{"formula": "non-crystalline SiOCN with 11 atom % H (represented by Si40O40N18C10H14)", "case": "reaction Si-C + HCl → Si-Cl + H-C of one molecule with one Si-C bond, at one 1.88 Å bond picked as typical, with the attacked Si bonded to 2 O, 1 N and 1 C, and the leaving C to 4 Si at angles of 105°, 111° and 122° to the bond", "xc": "transition-state theory on r2SCAN+rVV10", "remark": "not checked against measurements; the glass is a bond-switching model; the highest of 2 saddles; rough, as the saddle's unstable mode wasn't resolved; a higher saddle may lie on the way; no tunnelling or back reaction", "log10(A/s⁻¹) at 25 °C (ZPE term included in A)": 11.0, "intrinsic rate constant at 400 °C with the molecule in place at the bond (log10 of the value in s⁻¹)": -5.1, "common logarithm of the rate per bond in s⁻¹ at sorption equilibrium with 1 bar of gas at 400 °C": -8.8, "log10(A/s⁻¹) at 400 °C (ZPE term included in A)": 11.4, "intrinsic rate constant at 900 °C with the molecule in place at the bond (log10 of the value in s⁻¹)": 2.0, "common logarithm of the rate per bond in s⁻¹ at sorption equilibrium with 1 bar of gas at 900 °C": -2.9}